DFT results

H_i near the o-Hf0.5Zr0.5O2(100)/a-SiO2 interface, amorphous SiO2 layer, 2.8 Å away from interface 2, bonded to 1 oxygen when the charge is +1, and to 1 silicon and 1 zirconium when it is -1; HSE06 hybrid DFT (remark: one site in one model; a metastable level; its depth differs with its charge; this method missed its lab check; includes rebonding); vertical level above valence band of orthorhombic Hf0.5Zr0.5O2 (charge -1 to 0): 0.08 eV; E(q = 0, geometry of q = -1) − E(q = 0, relaxed geometry): 2.26 eV; mass-weighted structural difference between the equilibrium geometries in charge states 0 and -1: 5.0 amu^½ Å
gas-phase dissociative ionization e⁻ + WCp2H → WCpH + Cp⁺ + 2 e⁻; PBE0-D3(BJ)//ωB97X-D3(BJ) (remark: not checked against measurements); thermochemical threshold at 0 K: 13.60 eV
gaseous GaF2I⁺, doublet, cation of: difluoroiodogallium; ωB97X-D3(BJ); harmonic vibrational frequency of mode 1 of 6 (ascending order): 71 1/cm; harmonic vibrational frequency of mode 2 of 6 (ascending order): 149 1/cm; harmonic vibrational frequency of mode 3 of 6 (ascending order): 156 1/cm; harmonic vibrational frequency of mode 4 of 6 (ascending order): 217 1/cm; harmonic vibrational frequency of mode 5 of 6 (ascending order): 710 1/cm; harmonic vibrational frequency of mode 6 of 6 (ascending order): 833 1/cm
gaseous GaCl2Br, name: bromodichlorogallium; B2GP-PLYP-D3(BJ)//ωB97X-D3(BJ) (remark: not checked against measurements); adiabatic ionization energy: 10.83 eV; vertical electron affinity: 0.55 eV; adiabatic electron affinity: 1.92 eV; VDE (anion): 3.15 eV
wurtzite cadmium selenide, interstitial Ru atom; r²SCAN+rVV10; d_NN(Ru–Se) at q = +2: 2.69 Å; d_NN(Ru–Se) at q = +1: 2.85 Å; d_NN(Ru–Se) at q = 0: 2.55 Å
freestanding (001)-oriented HfO2 thin film 12 cation layers thick, cut from the ferroelectric orthorhombic Pca2_1 phase, P along c, adsorption of 1 OH⁻ on the P+ surface and 1 H⁺ on the P− surface per 26 Å²; r²SCAN+rVV10 (remark: not checked against measurements; sensitive to the arrangement of H; the k-mesh can miss a band edge); ionization energy at the positive polar face: 7.03 eV; ionization energy of the negative polar surface: 6.38 eV; electron affinity (EA) on the face with positive polarisation charge: 3.07 eV; electron affinity (negative polarization face): 2.42 eV; calculated band-gap energy (counting any surface states): 3.96 eV
w-aluminum nitride, Ga atom occupying an Al lattice site neighboring an interstitial H atom, charge -1, atom: Al with 1 H at 1.75 Å and 4 N at 1.91 to 1.98 Å, 1.7 Å from the defect; PBEsol ΔSCF on r²SCAN geometries (remark: such values missed their lab check, which had only other elements); Al 2p BE shift vs. pristine crystal: -0.72 eV
Si in place of one Al atom in the top plane of the Al-terminated NiAl(100) surface; RPBE on rescaled rev-vdW-DF2 geometries (remark: the same calculation in rev-vdW-DF2 missed its lab check on pure metals); E_seg (vs. equivalent site 5.7 Å deep, negative when this site is preferred): -0.10 eV
gas-phase dissociation GeH2(PMe3)⁺ → GeH(PMe3) + H⁺; ωB97M-V//ωB97X-D3(BJ) (remark: not checked against measurements); E_diss at 0 K: 9.58 eV
splitting of adsorbed SiF2I2 into adsorbed SiFI2 and one fluorine adatom on the silicon-terminated (10-11) plane of hexagonal MoSi2; rev-vdW-DF2 (remark: not checked against measurements; an adsorbate has partly split); reaction energy for separately adsorbed reactants and products: -0.67 eV
YAl3N4 in Cm, Mn on Y's site, an ordered alloy; HSE06 hybrid DFT (remark: this method missed its lab check on levels); emission FWHM at room temperature for hole capture in charge state -1: 0.60 eV
amorphous In-Zn oxide (In:Zn = 1:5), O atom (bonded to 3 In and 1 Zn; to 3 In and 2 Zn without the defect; 2.49 Å from the defect) at interstitial H (charge -1; as H on metal; nearest metals Zn at 1.7 Å, Zn at 1.9 Å, In at 2.5 Å, Zn at 2.6 Å and Zn at 2.7 Å); r2SCAN meta-GGA (remark: not checked against measurements; a learned potential made the glass; usually not the lowest form at this charge; without the cell's charged background, about 0.2 eV higher per unit of positive charge; with the core hole its sign may differ); O 1s binding energy shift in the initial-state approximation, relative to the O mean in the pristine film: -0.63 eV; initial-state contribution to the O 1s binding energy shift, referenced to the same atom with no defect present: -0.34 eV
Mg-Hf co-doped wurtzite GaN with 16.7% Mg and 16.7% Hf on the cation sites, zero stress, one Ga32Mg8Hf8N48 SQS supercell, best unconstrained minimum-energy path found for switching 48 f.u.; HSE06 on r²SCAN+rVV10 geometries; calculated band-gap energy (at the transition state): 2.87 eV
atomic Hf adsorbed on Hf/N-terminated HfN(100), surface cell area 1.03 nm²; RPBE//rev-vdW-DF2 (remark: not checked against measurements; lies above a mixture of thinner and denser layers in rev-vdW-DF2; the program warned about an electronic state); average formation energy per adsorbate at a coverage of 10.7 nm⁻², relative to bulk Hf: 0.27 eV
diamond (carbon), Y at a substitutional site, neutral charge state, 1 unpaired electron, defect concentration 1 × 10²⁰ cm⁻³; HSE06 (partly with r²SCAN force constants) + T-matrix and Boltzmann transport (remark: the same calculation in r2SCAN missed its lab check; leaves out scattering by the defect's spin or reorientation; from a small supercell, whose images affect the defect strongly; rough, as an atom is too loosely held to be harmonic); lattice thermal conductivity (T = 300 K, boundary mean free path Λ_b = 20 nm): 59.7 W/mK; lattice thermal conductivity (T = 300 K, boundary mean free path Λ_b = 100 nm): 148 W/mK; lattice thermal conductivity (T = 300 K, boundary mean free path Λ_b = 1000 nm): 252 W/mK
substitutional nitrogen impurity (N_O) in an amorphous oxide of In and Zn in the atomic ratio 1:2, O site with Zn–O = 1.96 Å and In–O = 2.22, 2.23, 2.26 Å before defect formation; HISS (remark: a learned potential made the glass; not checked against measurements, and a related check on crystals missed; one site in one model); (−1/+1) CTL below the CBM: 1.31 eV; (−1/+1) CTL above the VBM: 1.58 eV
WSi2 in I4/mmm, jump of one host W atom into a neighboring W vacancy, 3.21 Å jump with fractional vector 0, -1, 0; RPBE (remark: not checked against measurements); migration barrier: 6.54 eV
PtF2 adsorbed at the (011) face of PtSi with Si termination (axis convention b < a < c); optB88-vdW//rev-vdW-DF2 (remark: the same calculation in rev-vdW-DF2 missed its lab check on binding energies; some starts fell apart, so it may be short-lived); harmonic Gibbs free energy of adsorption at 10 Pa and 200 °C: -2.30 eV; harmonic Gibbs free energy of adsorption at 10 Pa and 300 °C: -2.07 eV; harmonic Gibbs free energy of adsorption at 10 Pa and 400 °C: -1.83 eV
magnesium at the Σ13 (510)[001] symmetric tilt boundary of face-centered cubic Cu, Cu-site substitution, d = 1.9 Å from the GB plane, GB area per solute 0.98 nm²; r2SCAN meta-GGA (remark: this method missed its lab check); E_seg vs. substitutional solute in bulk Cu (E_seg < 0: segregation favored): -0.20 eV
2×1-reconstructed Si(100) with both atoms of each dimer terminated by one Cl apiece, GeCl4 adsorbed, 1.18 nm² supercell; transition-state theory on optB88-vdW//r²SCAN+rVV10 (remark: not checked against measurements); lg(k_des/s⁻¹), molecular desorption, T = 150 °C: 12.3; lg(k_des/s⁻¹), molecular desorption, T = 250 °C: 13.0
beta-gallia in C2/m, C atom occupying an O lattice site, O site (CN = 3, incl. 2 Ga_tet), net charge +4, off-site C after relaxation, interstitial-vacancy-pair-like, excl. free-carrier scattering, defect conc. 1E20/cm3, direction-averaged; HSE06 (partly with r²SCAN force constants) + T-matrix and Boltzmann transport (remark: the same calculation in r2SCAN missed its lab check on dopants that give free carriers; the defect's scattering is probably a little low; rough, as an atom is too loosely held to be harmonic); lattice contribution to the thermal conductivity at 200 K: 9.63 W/mK; lattice contribution to the thermal conductivity at 400 K: 6.58 W/mK; lattice contribution to the thermal conductivity at 600 K: 5.08 W/mK
gas-phase dissociative electron attachment e⁻ + SiMe2(tBu) → SiMe(tBu) + CH3⁻; ωB97M-V//ωB97X-D3(BJ) (remark: not checked against measurements); thermochemical threshold at 0 K: 2.58 eV
the reaction SiF* + H* → HF* + Si* on Ir(211); r²SCAN+rVV10//rev-vdW-DF2 (remark: not checked against measurements); reaction energy for separately adsorbed reactants and products: 2.34 eV
the aqueous reaction CH3C(O)OOH + GeHF2(GeH3) → CH3COOH + GeF2(OH)(GeH3), undissociated molecules at 1 mol/L in pure water, no explicit solvent; r²SCAN-D4/SMD//B3LYP-D4 (remark: checked against only a few measurements); ΔG_rxn at 25 °C: -378.7 kJ/mol
pristine (0001) facet of β-phase Si3N4, Cl atom (bonded to Si, and to Si of the surface; Cl-Si 2.28 Å, Cl-surface Si 2.28 Å) of intact adsorbed SiCl4, areal coverage of 0.67 per square nanometer; PBEsol ΔSCF on r²SCAN+rVV10 geometries (remark: not checked against measurements; the surface is metastable, as it has a lower form; at best metastable, as a reacted form is lower); ΔBE(Cl 2p3/2) vs. Cl bonded to Si in SiCl4(g): -0.61 eV
Al-terminated θ-CuAl2(110) under a thin melt-quenched SiO2 layer, layer of 39 atoms per nm², mean of 2 samples, cut with its top layer 1.35 Å above the next (Al) layer, termination variant 1, 163 Å² surface cell; r2SCAN meta-GGA (remark: not checked against measurements; a learned potential made the layer); share of surface-reflected electrons that conserve k∥: 0.35; fraction of electrons reflected into a different band: 0.45
reaction Al(N(CH3)2)(C2H5)* → Al(N(CH3)2)* + C2H5* on Al-terminated γ-TiAl(110); rev-vdW-DF2 (remark: this method puts whole depositions too far uphill); reaction energy for separately adsorbed reactants and products: 0.81 eV
SiO2 (amorphous, 4.1 surface OH per nm²), C atom (in a molecule with no bond to the surface; bonded to H and 2 C; one of 5 alike) of intact adsorbed SiPh(OMe)3, areal coverage of 0.69 per square nanometer; r²SCAN ΔSCF on r²SCAN+rVV10 geometries (remark: not checked against measurements; one small patch, and a learned potential made the glass; the surface is metastable, as it has a lower form); core-level C 1s binding-energy shift (relative to C bonded to H and 2 C in gaseous SiPh(OMe)3, 1.39 and 1.39 Å from its heavy neighbours): -0.56 eV; initial-state part of the C 1s shift (relative to C bonded to H and 2 C in gaseous SiPh(OMe)3, 1.39 and 1.39 Å from its heavy neighbours): 0.24 eV; final-state (screening) part of the C 1s shift (relative to C bonded to H and 2 C in gaseous SiPh(OMe)3, 1.39 and 1.39 Å from its heavy neighbours): -0.80 eV
bilayer of WSSe (S-W-Se from the bottom) on MoSSe (Se-Mo-S from the bottom) in AbA BcB stacking, stacking sequence read from the bottom up, capital letters denote anions, lattice-matched by strain; rev-vdW-DF2 (remark: not checked against measurements); E_VBM − E_vac (top side): -4.814 eV; energy of the conduction band bottom with the top-side vacuum level set to zero: -3.916 eV
molybdenum phosphide in P-6m2, isolated 0.8 nm thick (0001) slab, 5 atomic layers, symmetric P termination; RPBE on rescaled r²SCAN geometries; g(E_F), electronic density of states per atom at the Fermi level: 1.14 states/(eV atom)
amorphous PdSi, melt-quenched; DFT (PBEsol) (remark: a learned potential made the glass); total DOS per atom at the Fermi energy: 0.33 states/(eV atom); energy above the Pnma crystal: 0.190 eV/atom
the gas-phase reaction CuCp(NH3) → CuCp + NH3; r²SCAN-D4//PBE0-D3(BJ) (remark: this method missed its lab check); bond dissociation enthalpy (BDE) at 298 K: 161.7 kJ/mol